First-principles data

HSE06 ΔSCF on r²SCAN+rVV10 geometries run on pristine (-111) facet of m-HfO₂, surface Hf atom (bonded to 6 O, and to Cl of the adsorbate; 1.4 Å below the adsorbate-free surface's top heavy atom; one of 4 alike) beside intact adsorbed ZrCl4, adsorbed at a surface density of 0.76 × 10¹⁴ per cm² (remark: its lab check passed, but had no case like this; partly dissociated, with a bond stretched by over 18%; its calibration, in a metal, may not carry over; less sure for a transition metal in a compound) finished: hafnium 4f7/2 ionisation energy referred to the adsorbate-free surface's vacuum level after calibration against a single measured line = 21.59 eV
PBEsol ΔSCF on r²SCAN+rVV10 geometries run on dried amorphous SiO₂ substrate with exposed, strained silicon sites and 1.4 × 10¹⁴ free OH groups per cm², Hf atom (bonded to 4 N, and to O of the surface) of intact adsorbed Hf(NEtMe)4, adsorbed at a surface density of 0.69 × 10¹⁴ per cm² (remark: its lab check passed, but had no case like this; one small patch, and a learned potential made the glass; the surface is metastable, as it has a lower form; its calibration, in a metal, may not carry over; at best metastable, as a reacted form is lower; less sure for a transition metal in a compound) finished: hafnium 4f7/2 ionisation energy referred to the adsorbate-free surface's vacuum level after calibration against a single measured line = 21.22 eV
r²SCAN ΔSCF on r²SCAN+rVV10 geometries run on β-Si₃N₄(0001) slab terminated by 6.0 NH₂ and 6.0 NH per square nanometer of surface, Hf atom (in C6H16HfN2; bonded to 2 N, and to 3 N of the surface) of the adsorbed product of the step N-H* + N-Hf(NEtMe)3* → (N)2Hf(NEtMe)2* + HNEtMe (earlier: Hf(NEtMe)4 binds at N-H and loses NEtMe as HNEtMe), adsorbed at a surface density of 0.67 × 10¹⁴ per cm² (remark: its lab check passed, but had no case like this; its calibration, in a metal, may not carry over; the product may have lower forms; less sure for a transition metal in a compound) finished: hafnium 4f7/2 ionisation energy referred to the adsorbate-free surface's vacuum level after calibration against a single measured line = 19.23 eV
r²SCAN ΔSCF on r²SCAN+rVV10 geometries run on pristine tungsten (110) substrate, Hf atom (bonded to 4 Br, and to W of the surface) of intact adsorbed HfBr4, adsorbed at a surface density of 0.88 × 10¹⁴ per cm² (remark: its lab check passed, but had no case like this; its calibration, in a metal, may not carry over; at best metastable, as a reacted form is lower; less sure for a transition metal in a compound) finished: BE(Hf 4f7/2) relative to the Fermi edge with single-line experimental calibration = 15.33 eV